First-principles data

compound, symmetry, method, result
KNa2CuF8, #2, HSE06 hybrid DFT, maximum magnitude of the atomic-sphere moment μ(Cu) 0.55 μB; maximum magnitude of the atomic-sphere moment μ(F) 0.48 μB
K2IrBr2F4, #12, HSE06 hybrid DFT, maximum magnitude of the atomic-sphere moment μ(Ir) 0.56 μB
Cs5CaNi4F15, #194, HSE06 hybrid DFT, maximum magnitude of the atomic-sphere moment μ(Ni) 1.76 μB
BaCrF7, #14, HSE06 hybrid DFT, maximum magnitude of the atomic-sphere moment μ(Cr) 1.30 μB; maximum magnitude of the atomic-sphere moment μ(F) 0.49 μB